Computed values

Within PET-OMat-S+D3(BJ) (machine-learned potential), BaSrHf2O6 (P4/mmm) (+1% biaxial strain in the (001) plane) is found to have a strain energy per atom of 3.336 meV atom⁻¹ and an average in-plane stress (tensile positive) of 3.634 GPa. Zr3TiO8 (I-42m) (+2% biaxial strain in the (110) plane, other dimensions held) was studied in DFT-PBEsol (remark: doubtful), where its strain energy per atom equals 9.321 meV atom⁻¹. Within PET-MAD-S 1.6 (machine-learned potential), monoclinic NaOH (-1% biaxial strain parallel to (001)) is found to have a strain energy per atom of 0.731 meV atom⁻¹ and an average in-plane stress (tensile positive) of -1.181 GPa. Within DFT-PBEsol, tetragonal BaTiO3 (P4mm) (+0.75% biaxial strain in the (001) plane) is found to have a strain energy per atom of 1.516 meV atom⁻¹ and an average in-plane stress (tensile positive) of 2.506 GPa. Within DFT-PBEsol, InGaSTe (Pmn21) (-3% uniaxial strain along [100]) is found to have a strain energy per atom of 4.518 meV atom⁻¹ and a uniaxial stress σ (positive in tension) of -1.895 GPa. HfMoWTiO₈ (Pmmm) (+1% biaxial strain parallel to (100)) was studied in PET-OMat-S (machine-learned potential) (remark: doubtful: it relaxed to a cell whose proportions differ from the given one's by over 8%), where its strain energy per atom equals 2.124 meV atom⁻¹ and its average in-plane stress (tensile positive) equals 2.808 GPa. alpha-LiAlO₂ (+0.8% axial strain in the [11̄00] direction) was studied in vdW-DF-C09, where its strain energy per atom equals 0.607 meV atom⁻¹ and its uniaxial stress σ (positive in tension) equals 2.924 GPa. Within DFT-PBE, ordered In₀.₈Ga₀.₂Sb (R3m) (under uniaxial strain of +1% in the [112̄0] direction, other dimensions fixed) is found to have a strain energy per atom of 0.701 meV atom⁻¹ and a uniaxial stress σ (positive in tension) of 0.659 GPa. Within DFT-PBE, Pb₂ZrTiO₆ (P4mm) (-3% biaxial strain parallel to (001)) is found to have a strain energy per atom of 7.252 meV atom⁻¹ and an average in-plane stress (tensile positive) of -2.716 GPa. Within GFN1-xTB (tight binding), ordered In₀.₂₅Ga₀.₇₅N (Pm) (-1% axial strain in the [010] direction) is found to have a strain energy per atom of 0.525 meV atom⁻¹ and a uniaxial stress σ (positive in tension) of -1.243 GPa. Within PET-OMAD-S (machine-learned potential), hcp Ag (P6₃/mmc) (+0.5% axial strain in the [0001] direction) is found to have a strain energy per atom of 0.192 meV atom⁻¹ and a uniaxial stress σ (positive in tension) of 0.773 GPa. BaPbZr2O6 (P4/mmm) (-3% uniaxial strain along [110]) was studied in DFT-PBEsol, where its strain energy per atom equals 9.271 meV atom⁻¹ and its uniaxial stress σ (positive in tension) equals -6.683 GPa.